First-principles data

Compound & Symmetry & Theory & net magnetization [Bohr magnetons per atom] \\
\hline
OsAsP & P2$_{1}$2$_{1}$2$_{1}$, #19 & DFT (r2SCAN) & 0.00 \\